La₄InAgS₈ (F-43m) was studied in HSE06, where its mixing energy relative to La₅AgS₈ and In₅AgS₈ in the F-43m structure equals 20.55 meV atom⁻¹.